DFT results

With LDA, we obtain for Zn3GeO4 in Cm (on the lattice of Sn3GeO4) (remark: doubtful: a control may not isolate what it is meant to, or may not be quite as described) a calculated band gap of 0.00 eV.
Calculations on hafnium titanium oxide (HfTiO4) in I-4m2, no. 119 (biaxial ε_∥ = -1%, (100) plane) with GGA-PBEsol yield a calculated band gap of 2.13 eV. When HfTiO4 (orthorhombic, Pbcn) is measured, the optical gap is 3.42 eV (nanostructure, nanocrystalline sputtered film, allowed indirect transition, optical transmission).
Calculations on BaMgC2O6 in R-3m, no. 166 with HSE06@PBE yield a calculated band gap of 6.15 eV.
Calculations on strontium lead zirconium oxide (SrPbZr2O6) in Pmm2, no. 25 (biaxial ε_∥ = -0.8%, (010) plane) with GGA-PBE yield a calculated band gap of 3.37 eV.